We ran r2SCAN meta-GGA on orthorhombic As3 La4 Pt4 Sb1 in Imm2 and found that its average distance from Sb to its 3 nearest neighbors is 2.629 Å. When monoclinic Bi1 Sb1 Te5 in Cm is calculated with rVV10, the average distance from Sb to its 3 nearest neighbors is 2.968 Å and the average distance from Bi to its 3 nearest neighbors is 3.048 Å. We ran r²SCAN+D3(BJ) on Bi7SbSe12 in Pm and found that its average distance from Sb to its 3 nearest neighbors is 2.716 Å and its average distance from Bi to its 3 nearest neighbors is 2.810 Å. We ran r2SCAN meta-GGA on triclinic Ba3 Hf3 P4 Sb2 in P1̄ and found that its average distance from Sb to its 3 nearest neighbors is 2.956 Å. When monoclinic As1 Pd2 Sb1 Sr2 in C2/m is calculated with r2SCAN meta-GGA, the average distance from Sb to its 3 nearest neighbors is 2.619 Å and the average distance from As to its 3 nearest neighbors is 2.468 Å.